* SnGeSiN4 [P21/m, #11]: HSE03 theoretical minimum direct energy gap 3.021 eV
* Sb4SeTe5 [C2/m, #12], (010) face, 4.2 Å film: PBE+D3(BJ) theoretical minimum direct energy gap 1.170 eV